| crystal | space group | method | result |
|---|---|---|---|
| HfPdAgAl | F-43m, cubic | PBEsol | DOS within ~0.4 eV of EF 0.416 states/eV per atom |
| Zn4Sn2SeTe5 | P3m1 | HSE06 | DOS within ~0.4 eV of EF 0.156 states/eV per atom |
| TiRhCoTl | I-4m2, tetragonal | HISS | DOS within ~0.4 eV of EF 0.277 states/eV per atom; largest on-site spin moment 1.833 Bohr magnetons |
| Nb2Mo2S7Se | P3m1, trigonal | r²SCAN+D3(BJ) | DOS within ~0.4 eV of EF 0.360 states/eV per atom |